Computed values

Within MACE-MPA-0 (machine-learned potential), Al3In3SbAs5 (space group #8) is found to have a polycrystalline shear modulus in the Voigt-Reuss-Hill approximation of 18.37 GPa, a Young's modulus E in the Hill approximation of 48.53 GPa, a largest normal-mode wavenumber at the simulation cell's Brillouin-zone center of 293.8 cm-1, a ΔH_mix relative to In6SbAs5 (Cm) and Al6SbAs5 (Cm) of 9.610 meV per atom, a Poisson's ratio (Hill) of 0.321 and a calculated Vickers hardness (empirical relation) of 2.775 GPa.
Ba4P2IBr (space group #10) was studied in GGA-PBEsol, where its polycrystalline shear modulus in the Voigt-Reuss-Hill approximation equals 15.56 GPa, its Young's modulus E in the Hill approximation equals 39.63 GPa, its Poisson's ratio (Hill) equals 0.273, its longitudinal sound speed in the polycrystalline material equals 3.317 km s⁻¹ and its transverse sound velocity v_t of the polycrystalline aggregate equals 1.852 km s⁻¹.
Within PET-OMAD-S (machine-learned potential), CaO (space group P63/mmc) is found to have a polycrystalline shear modulus in the Voigt-Reuss-Hill approximation of 66.90 GPa, a Young's modulus E in the Hill approximation of 167.0 GPa, a C11 of 212.4 GPa, a C12 of 75.07 GPa, a C13 of 23.55 GPa and a C33 of 329.6 GPa. In the lab, CaO (Fm-3m) shows a Young's modulus of 200 GPa (ceramic). In the lab, CaO (rock salt, Fm-3m) shows a shear modulus of 81.4 GPa (298 K, Hill average of single-crystal constants, ultrasonic pulse).
IrRuSi2 (space group Pmn21) was studied in PET-OMat-S (machine-learned potential), where its polycrystalline shear modulus in the Voigt-Reuss-Hill approximation equals 110.2 GPa, its Young's modulus E in the Hill approximation equals 283.4 GPa, its Poisson's ratio (Hill) equals 0.286, its longitudinal sound speed in the polycrystalline material equals 5.929 km s⁻¹, its transverse sound velocity v_t of the polycrystalline aggregate equals 3.247 km s⁻¹ and its Debye characteristic temperature from elastic data equals 448.5 K.
Ba4Zn2As3P (space group Cm) was studied in GGA-PBEsol, where its polycrystalline shear modulus in the Voigt-Reuss-Hill approximation equals 21.08 GPa, its Young's modulus E in the Hill approximation equals 54.30 GPa, its largest normal-mode wavenumber at the simulation cell's Brillouin-zone center equals 251.8 cm-1, its ΔH_mix relative to Ba2ZnAs2 (Ibam) and Ba2ZnP2 (Ibam) equals 1.659 meV per atom, its Poisson's ratio (Hill) equals 0.288 and its longitudinal sound speed in the polycrystalline material equals 3.636 km s⁻¹.
IrCu8 (space group #139) was studied in PET-MAD-S 1.6 (machine-learned potential), where its polycrystalline shear modulus in the Voigt-Reuss-Hill approximation equals 57.81 GPa, its Young's modulus E in the Hill approximation equals 154.3 GPa, its C11 equals 256.5 GPa, its C12 equals 80.28 GPa, its C13 equals 136.3 GPa and its C33 equals 186.2 GPa.
Within GGA-PBEsol, Mg6ZrO8 (space group #225) is found to have a polycrystalline shear modulus in the Voigt-Reuss-Hill approximation of 93.03 GPa, a Young's modulus E in the Hill approximation of 226.1 GPa, a C11 of 221.7 GPa, a C12 of 87.70 GPa and a C44 of 115.9 GPa.
Ba2MoCuN (space group #123) was studied in MACE-MPA-0 (machine-learned potential), where its polycrystalline shear modulus in the Voigt-Reuss-Hill approximation equals 24.89 GPa, its Young's modulus E in the Hill approximation equals 63.00 GPa, its C11 equals 65.09 GPa, its C12 equals 10.53 GPa, its C13 equals 22.32 GPa and its C33 equals 234.7 GPa.
ordered Ba0.5Sr0.5Cu2 (space group #71) was studied in PET-OMat-S (machine-learned potential), where its polycrystalline shear modulus in the Voigt-Reuss-Hill approximation equals 20.42 GPa, its Young's modulus E in the Hill approximation equals 52.66 GPa, its Poisson's ratio (Hill) equals 0.289, its longitudinal sound speed in the polycrystalline material equals 3.491 km s⁻¹, its transverse sound velocity v_t of the polycrystalline aggregate equals 1.901 km s⁻¹ and its Debye characteristic temperature from elastic data equals 220.5 K.
V2MoSi (space group #40) was studied in GGA-PBEsol, where its polycrystalline shear modulus in the Voigt-Reuss-Hill approximation equals 130.1 GPa, its Young's modulus E in the Hill approximation equals 328.8 GPa, its Poisson's ratio (Hill) equals 0.263, its longitudinal sound speed in the polycrystalline material equals 7.530 km s⁻¹, its transverse sound velocity v_t of the polycrystalline aggregate equals 4.269 km s⁻¹ and its Debye characteristic temperature from elastic data equals 599.0 K.
SrGaSi (space group I41md) was studied in PET-MAD-S 1.6 (machine-learned potential), where its polycrystalline shear modulus in the Voigt-Reuss-Hill approximation equals 36.36 GPa, its Young's modulus E in the Hill approximation equals 88.85 GPa, its C11 equals 74.01 GPa, its C12 equals 43.63 GPa, its C13 equals 24.38 GPa and its C33 equals 159.2 GPa.
Within PET-OMAD-S (machine-learned potential), YSc3InN5 (space group #44) is found to have a polycrystalline shear modulus in the Voigt-Reuss-Hill approximation of 123.7 GPa, a Young's modulus E in the Hill approximation of 303.4 GPa, a Poisson's ratio (Hill) of 0.226, a longitudinal sound speed in the polycrystalline material of 7.886 km s⁻¹, a transverse sound velocity v_t of the polycrystalline aggregate of 4.691 km s⁻¹ and a Debye characteristic temperature from elastic data of 674.1 K.